Ag2 Sr1 Te2 (11-20) surface [P-3m1], 11.6-Å-thick slab by PBEsol => ionization potential 4.32 eV
Mg2Pd3Si [R-3m] by SCAN+rVV10 => density of states within about 0.4 eV of the Fermi energy 0.250 states/eV per atom
Mo1 Ta6 W5 [Immm] by PBEsol => mean atomic volume 16.5 Å³ per atom
Al2 As1 B2 P3 [P3m1] by PET-MAD-S 1.6 (machine-learned potential) => min. optical phonon freq. at Γ (imag. as negative) 74.43 cm⁻¹
Co1 Ge2 Ni5 [Pbam], zinc atom occupying a germanium lattice site, 1 out of 8 by MS-PBEl (remark: doubtful: it includes the strain energy of another functional's geometry) => energy of substitution 0.77 eV
Rb2PdH4 [P42/mnm], Au substituting for Pd, 1 in 8 by r2SCAN+D3(BJ)-ATM => total spin moment per cell 1 μ_B, maximum local spin moment 0.029 μ_B
Cu2 Hg1 S2 Sn1 Te2 [Fmm2], silver atom occupying a mercury lattice site, 1 out of 4 by r²SCAN => density of states within about 0.4 eV of the Fermi energy 0.286 states/eV per atom
γ-WO<sub>3</sub> by DD-PBE0 => theoretical widest DOS gap near the Fermi level E<sub>F</sub> 3.183 eV, theoretical energy separation between the highest filled and lowest empty states 3.183 eV [measured: band gap 2.7 eV (n-type)]
Al1 Ga1 S3 [Cmc2<sub>1</sub>] by rVV10 (remark: without LO-TO splitting) => highest phonon wavenumber at q = 0 (without LO–TO splitting) 398 cm⁻¹
In1 Mg5 Rh4 (110) surface [P4/mmm], 6.6-Å-thick slab by r²SCAN (remark: doubtful) => density of states within about 0.2 eV of the Fermi energy 0.644 states/eV per atom
Fe1 Li1 O6 Pb2 [R3] by HSE06 => density of states within about 0.4 eV of the Fermi energy 0.093 states/eV per atom, DOS spin polarization near E<sub>F</sub> -93.30 %, maximum local spin moment 0.988 μ_B
In8N5As3 [P3m1], neutral In vacancy (site 7 of 8), 48-atom cell by HSE12 (remark: doubtful) => density of states within about 0.4 eV of the Fermi energy 0.080 states/eV per atom
Cu1 Pd3 [Pm-3m] by MEAM (force field) (remark: without LO-TO splitting) => highest phonon wavenumber at q = 0 (without LO–TO splitting) 210 cm⁻¹
Ba2 Mn1 O3 [C2/c], sulfur atom occupying an oxygen lattice site (site 2 of 4), 1 out of 12 by PBEsol+U (remark: not the ground state) => total spin moment per cell 20 μ_B, maximum local spin moment 4.499 μ_B
Al2 Ga3 N2 Sb3 (010) surface [Cm], 7.7-Å-thick slab by PBEsol => surface energy 0.17 J/m²
In4 Sc5 Zr1 (110) surface [P4/mmm], 4.6-Å-thick slab by HSE12s => theoretical energy gap 0.00 eV